First-principles data

* Pt₃IrCa₂Si₄ [C222, No. 21], Zr dopant on a Ca site (ZrCa), 1 of 6 replaced: r2SCAN ΔE_sub 0.30 eV
* Cd₃MgTe₄ [P4̄3m, No. 215], Sb dopant on a Te site (SbTe), 1 of 16 replaced: PBEsol (remark: doubtful) ΔE_sub 1.75 eV
* Y₂CBr₂ [R3̄m, No. 166], As dopant on a C site (AsC), 1 of 7 replaced: r2SCAN+D3(BJ) ΔE_sub -1.73 eV
* Ga₄Ni₃IrY₂ [C222, No. 21], Cu dopant on a Ni site (CuNi) (4-fold site), 1 of 9 replaced: r2SCAN ΔE_sub 0.39 eV
* ilmenite-type ZnTiO3 [R-3], Cd substituting for Zn, 1 in 8: LDA (remark: doubtful: it includes the strain energy of another functional's geometry) ΔE_sub 1.14 eV
* InSn [P-6m2], Ga substituting for In, 1 in 18: PBEsol ΔE_sub 0.15 eV
* Zn₃Cd₂Mg₃Se₈ [Pm, No. 6], Hg dopant on a Zn site (HgZn) (site 2 of 3), 1 of 6 replaced: optB88-vdW (remark: doubtful: it includes the strain energy of another functional's geometry) ΔE_sub 1.12 eV
* Cu₂MgSiS₃Se [Cm, No. 8], Br dopant on a S site (BrS) (site 2 of 2), 1 of 12 replaced: LDA (remark: doubtful: it includes the strain energy of another functional's geometry) ΔE_sub 1.67 eV
* Ti₃TaSi₂Ge₂ [Pmm2, No. 25], Zr dopant on a Ta site (ZrTa), 1 of 4 replaced: HSE06 (remark: doubtful: it includes the strain energy of another functional's geometry) ΔE_sub -0.62 eV
* Sn₂Te₂Se, P dopant on a Se site (PSe) in a sheet, 1 of 7 replaced: PET-MAD-S 1.6 (machine-learned potential) ΔE_sub 0.90 eV
* K2ZnGe2O6 [C2221], Hg substituting for Zn, 1 in 4: optB88-vdW (remark: doubtful: it includes the strain energy of another functional's geometry) ΔE_sub 3.00 eV
* Pd₁₃Te₃ [Fd3̄m, No. 227], Br dopant on a Te site (BrTe) (site 2 of 2), 1 of 6 replaced: LDA (remark: doubtful: it includes the strain energy of another functional's geometry) ΔE_sub 1.22 eV
* Cr3Si-type trimolybdenum silicide, Sn dopant on a Si site (SnSi), 1 of 8 replaced: r2SCAN+D3(BJ)-ATM ΔE_sub 1.78 eV
* AuAg12Sn3 [Amm2], Ga substituting for Sn (site 1 of 2), 1 in 6: LDA (remark: doubtful: it includes the strain energy of another functional's geometry) ΔE_sub 0.06 eV
* Hf4SbAs2P [P-6m2], Bi substituting for Sb, 1 in 4: rVV10 (remark: doubtful: it includes the strain energy of another functional's geometry) ΔE_sub 0.77 eV
* GeSi₂ [P6₃/mmc, No. 194], Ga dopant on a Ge site (GaGe), 1 of 12 replaced: HSE06 (remark: doubtful: it includes the strain energy of another functional's geometry) ΔE_sub 0.39 eV
* TaFePt2 [P4/mmm], Mo substituting for Fe, 1 in 8: PBEsol ΔE_sub 0.14 eV
* Mo₅Ti₅Ge₃Si₃ [Cm, No. 8], Hf dopant on a Ti site (HfTi) (next to 2 Ge, 2 Mo, 3 Si and 4 Ti), 1 of 10 replaced: r2SCAN ΔE_sub 0.16 eV
* HgCd₄S₃Se₂ [Cm, No. 8], Zn dopant on a Cd site (ZnCd) (next to 4 Se), 1 of 12 replaced: PBEsol ΔE_sub -0.24 eV
* In2Al2N3P [Pm], As substituting for N (site 1 of 3), 1 in 12: r2SCAN+SOC (remark: doubtful: it includes the strain energy of another functional's geometry) ΔE_sub 0.08 eV
* InAuNi₂ [P4/mmm, No. 123], Cu dopant on an Au site (CuAu), 1 of 8 replaced: r2SCAN ΔE_sub 0.27 eV
* Ge7Si [Pm], Al substituting for Ge (site 7 of 7), 1 in 28: PET-OMat-S (machine-learned potential) ΔE_sub 0.28 eV
* InCuMgTe₃ [Cm, No. 8], Cd dopant on an In site (CdIn), 1 of 6 replaced: PBEsol+D3(BJ) (remark: doubtful: it includes the strain energy of another functional's geometry) ΔE_sub 0.31 eV
* L1₂-ordered AgPt₃, As dopant on an Ag site (AsAg), 1 of 8 replaced: r2SCAN+SOC ΔE_sub 0.00 eV
* Pd7CuAs2 [I4/mmm], Pb substituting for As, 1 in 6: MS-B86bl (remark: doubtful: it includes the strain energy of another functional's geometry) ΔE_sub 1.34 eV
* yttrium orthoscandate (YScO₃) [R3, No. 146], Ti dopant on a Sc site (TiSc) (site 2 of 2), 1 of 8 replaced: PET-OMat-S+D3(BJ) (machine-learned potential) ΔE_sub 1.29 eV
* Sn₂S₃Se, Bi dopant on a Se site (BiSe) in a sheet, 1 of 6 replaced: PBEsol ΔE_sub 2.00 eV
* yttrium oxyorthogermanate (Y₂GeO₅) [C2/c, No. 15], Cu dopant on a Ge site (CuGe), 1 of 4 replaced: r2SCAN ΔE_sub 6.24 eV
* Ti4N5 [I4/m], W substituting for Ti, 1 in 16: MACE-MPA-0 (machine-learned potential) ΔE_sub 2.26 eV
* TiZr₂Se₃Te₃ [P3m1, No. 156], As dopant on a Se site (AsSe) (site 3 of 3), 1 of 12 replaced: PET-OMAD-S (machine-learned potential) (remark: doubtful: it includes the strain energy of another functional's geometry) ΔE_sub 1.65 eV
* MgK₂Cl₂I₂ [I4/mmm, No. 139], Te dopant on a Cl site (TeCl), 1 of 10 replaced: r2SCAN ΔE_sub 3.56 eV
* VCuMgO₄ [Cmcm, No. 63], Cl dopant on an O site (Cl_O) (4-fold site), 1 of 16 replaced: HSE06 ΔE_sub 2.34 eV